According to r2SCAN, the vacancy-Y pair (V_O–Y_Hf) in zircon-type HfSiO₄ (most favourable atomic arrangement for each defect charge) (remark: not checked against measurements) has a relaxation volume of the defect with charge -1, electron chemical potential at the VBM of 4.8 Å3, a charge-state -1 relaxation volume, Fermi level pinned to the conduction band edge of 0.8 Å3, a rate of change of the formation energy with equibiaxial tensile strain in (001), charge -1, Fermi level at the top of the valence band of -97 meV/%, a strain sensitivity of the defect formation energy under [100] uniaxial tensile stress, signed minimum over orientations (q = -1, Fermi level at VBM) of -64 meV/% and a formation energy change per unit tensile strain under [100] uniaxial stress, highest value over orientations, q = -1, EF at the valence band maximum of -28 meV/%. At the r2SCAN level, the Si-Mg pair (Si_C–Mg_Si) in 4H-SiC (on the hexagonal site of Si and the quasi-cubic site of C, magnetic moment 2 μB at charge +2 and 1 μB at charge +1, metastable configuration at charge +2) (remark: it has rearranged away from the named sites; one charge is never the lowest (negative U); such values missed their lab check) shows a luminescence band width at 0 K for capture of an electron by the defect with charge +2 of 0.39 eV. According to r2SCAN, Ag on Ti's site in tetragonal SrTiO3 (I4/mcm) (charge +1) (remark: such values missed their lab check, which had only other elements; metastable, as the same atoms form a lower defect) has an initial-state Sr 3d core-level shift (CLS) in binding energy vs. pristine bulk, mean over 8 atoms 3.4 Å from the defect centre of -0.04 eV and a Ti 2p initial-state CLS (binding-energy scale, perfect-crystal reference) of one atom at a distance of 4.0 Å from the defect centre of 0.06 eV. At the r2SCAN+rVV10 level, MoS2 (P63/mmc) (2H polytype, in shear on (0001) along [1-100], other stresses relaxed) shows a separation of the molybdenum–sulfur neighbours most extended by the load when sheared to 5.2% strain of 2.405 Å, a separation of the molybdenum–sulfur neighbours most extended by the load when sheared to 5.7% strain of 2.405 Å, a separation of the molybdenum–sulfur neighbours most extended by the load when sheared to 6.1% strain of 2.405 Å and a separation of the molybdenum–sulfur neighbours most extended by the load when sheared to 7% strain of 2.405 Å. At the rev-vdW-DF2 level, the reaction Co(Me-amd)2* → Co(CH3NC(CH2)NCH3)(Me-amd)* + H* on Si-terminated CoSi2(111) precovered with 6.1 Co per nm² (1.49 nm² cell, Me-amd: N,N'-dimethylacetamidinate) (remark: the program warned about an electronic state) shows a transition-state C–H bond length for the bond being broken of 1.73 Å, a modulus of the imaginary harmonic frequency of the transition structure on a rigid slab of 268 cm-1, a net Bader charge of the adsorbate at the transition state of -0.75 e and a ZPVE correction to the forward barrier height of -0.13 eV. At the r2SCAN level, N on O's site next to Zr on La's site in hexagonal La2O3 (P-3m1) (charge +3, at a 4-fold site of O, C1 symmetry, further mode above the host's phonon bands: the only one, largest on an O with 1 Zr, 3 La and 5 O as neighbours) shows a harmonic vibrational wavenumber of 598 cm-1. According to r2SCAN+rVV10, a regular Si-O bond near the interface of SiO2 on relaxed Si0.25Ge0.75(001) (2.1 Å into the amorphous SiO2 from interface 1, total charge 0, reaction: among the atoms of Si-O + H2, a step that breaks Si-O and H-H and forms Si-H and O-H) (remark: one path at one site in one model; not checked against measurements) has an energy difference between final and initial states, E_f − Ei of 1.91 eV. At the PBEsol ΔSCF on r2SCAN+rVV10 geometries level, an N atom (in a molecule with no bond to the surface; bonded to 3 C; accepting an H bond from O) of intact adsorbed NMe3 on Si(100)(2×1) with 0.5 ML OH and 0.5 ML H paired on each dimer, with OH confined to one side of the row (coverage = 0.85/nm2) (remark: the surface is metastable, as it has a lower form) shows a N 1s core-level binding energy (CLBE, from the surface's pre-adsorption vacuum level, aligned to one measured peak) of 404.67 eV. At the PBEsol level, the band of the bend of OH bonded to Si (mixed with the Si-O stretch of OH bonded to Si; motion of the slab's own bonds; 4 modes per cell) at the reacting site after the step O-SiMe3* + SiCl4 → O-SiCl3* + SiMe3Cl (earlier: SiMe3(NMe2) binds at O-H and loses NMe2 as HNMe2) on hydroxylated (101) face of α-cristobalite SiO₂ with 4.9 OH nm⁻² present as single silanols (1.6 nm² surface cell) (remark: such values missed their lab check in r2SCAN+rVV10; the product may have lower forms) shows a harmonic freq. (intensity-weighted avg.) of 871 cm-1. At the HSE06 on r2SCAN geometries level, an H on metal at interstitial H (charge -1) in amorphous form of InGaZnO₄ (remark: such values missed their lab check, which had only other elements; a learned potential made the glass; some sites aren't minima in HSE06; some sites include a lasting rearrangement of the glass; most sites probably have a lower form) shows an average absolute quadrupolar coupling constant C_Q of H-2, 10 sites bonded to 2 In of 0.059 MHz and a mean absolute value of C_Q(H-2) over the 13 sites bonded to 1 In plus 1 Zn of 0.067 MHz. According to r2SCAN+rVV10, the reaction O-H* + O-SiH3* → (O)2SiH2* + H2 (later ligand exchange; following O-H* + SiH3(NiPr2) → O-SiH3* + HNiPr2; the grafted Si is bonded to one O of the surface) on monoclinic HfO₂(001) hydroxylated to 7.6 bridging OH/nm² (cell area 1.06 nm²) (remark: may be largely strain) has a ZPE correction to the reaction energy, to the separated products of -0.21 eV. At the rev-vdW-DF2 level, CH2OH adsorbed on Mo(110) precovered with 1.8 CH2CHCHCH2 per nm² (1.12 nm² cell) (remark: the layer has a lower arrangement that the search missed) shows a minimum bond length from adsorbed-species carbon to surface molybdenum of 2.25 Å, a minimum bond length from adsorbed-species hydrogen to surface molybdenum of 2.17 Å, a minimum bond length from adsorbed-species oxygen to surface molybdenum of 2.31 Å, a maximum C–H bond distance in the adsorbate of 1.13 Å, a r(C–O) within the adsorbate of 1.50 Å and a r(O–H) within the adsorbate of 0.98 Å. According to r2SCAN ΔSCF on HSE06 geometries, a Si atom (bonded to 1 O at 1.66 Å, 1 N at 1.73 Å and 2 Si at 2.33 to 2.37 Å; bonded to the added N; 0.6 Å into the Si from the interface) at a Si dangling bond (backed by two Si and one O) with added NH2 (charge 0; 0.4 Å into the amorphous HfO2 from the interface) in a stack of HfO2 on Si(001) (remark: atoms' shifts narrowly missed their lab check; one small model of the interface; the frozen core made Si's shifts 12% too large in test molecules) has a ΔBE(Si 2p) vs. the interior mean of defect-free Si of 1.43 eV. At the r2SCAN+rVV10 on rev-vdW-DF2 geometries level, an ordered monolayer of the phosphonic acid C11H23O3P (R-PO(OH)2 → RPO3H* + ½ H2, R = undec-10-enyl) on pristine Cu(100) (packing density 3.94 molecules/nm², 1 per supercell) (remark: this kind of calculation missed its lab check; such changes were mostly too negative) shows a work-function modification Δϕ due to the coating of -1.12 eV. According to RPBE on rescaled r2SCAN geometries, a suspended (110)-oriented film, 0.24 nm in thickness, of cubic Al1 Sc1 (Pm3̄m) (1-atomic-layer slab, [11̄0] transport direction, 300 K) (remark: not checked against measurements; the relaxation wasn't fully converged) has a conductance per unit width in the ballistic limit of 1.83 G₀/nm, a Sharvin conductance per unit area of 0.588 ×10¹⁵ S/m², a specific ballistic conductance (G/A) divided by its bulk value of 1.52, an electrical conductivity normalized to the bulk value for the same constant relaxation time of 0.869 and a majority-spin fraction of the ballistic conductance of 60 %. According to HSE06, a Ta-on-Al substitution (Ta_Al) in Al1 N1 (total magnetic moment 0 μB for q = +2 and 1 μB for q = +1) has a mass-weighted structural difference ΔQ = (Σ mi ΔR_i²)^½ between charge states +2 and +1 of 2.04 amu^½ Å and a largest atomic displacement between the +2 and +1 charge states of 0.13 Å.